Computed values

| crystal | space group | method | result |
|---|---|---|---|
| orthorhombic MgCdHg<sub>2</sub>Se<sub>4</sub> | Pmm2 | r²SCAN | ΔH<sub>f</sub> -0.67 eV atom⁻¹ |
| cubic HfNi<sub>4</sub>Hg | F-43m | HSE06 | calculated electronic band gap 0.00 eV |